compound  symmetry  case  functional  result
SnGe  Pmma  +1.6% uniaxial strain along [100]  PBE  density of states N(E) averaged over approximately E_F ± 0.2 eV 0.099 states/eV per atom
Hf-Ag-Sn compound HfAg5Sn2  No. 25  (100) in-plane biaxial strain of +2%  revTPSS  density of states N(E) averaged over approximately E_F ± 0.2 eV 0.400 states/eV per atom
Ni-Cu-Sn compound Ni2CuSn  No. 216  under 4.5 GPa  r2SCAN  density of states N(E) averaged over approximately E_F ± 0.2 eV 0.514 states/eV per atom; ⟨v_F⟩ 6.625 10⁵ m/s
Sc-Ni compound ScNi5  No. 191  -  PBE  density of states N(E) averaged over approximately E_F ± 0.2 eV 0.996 states/eV per atom; spin polarisation in the vicinity of the Fermi level -30.30 %; maximum site-projected spin moment 0.367 μ_B
Ni-Ag-Sn compound Ni3Ag3Sn2  No. 115  -  r2SCAN  density of states N(E) averaged over approximately E_F ± 0.2 eV 0.504 states/eV per atom
Ti-Mo-Nb-Ru compound Ti2MoNbRu4  No. 47  (100) in-plane biaxial strain of -3.6%  PBE  density of states N(E) averaged over approximately E_F ± 0.2 eV 0.915 states/eV per atom; elastic strain energy 47.37 meV per atom; direction-averaged in-plane stress σ_ip (positive for tension) -13.43 GPa
rock-salt VH  Fm-3m  -  r2SCAN  density of states N(E) averaged over approximately E_F ± 0.2 eV 0.766 states/eV per atom; ⟨v_F⟩ 2.865 10⁵ m/s
BaAlGe (barium aluminum germanide)  No. 187  +2.25% (0001) biaxial strain, out-of-plane dimension fixed  PBEsol  density of states N(E) averaged over approximately E_F ± 0.2 eV 0.575 states/eV per atom; ⟨v_F⟩ 4.637 10⁵ m/s; elastic strain energy 11.16 meV per atom; direction-averaged in-plane stress σ_ip (positive for tension) 2.636 GPa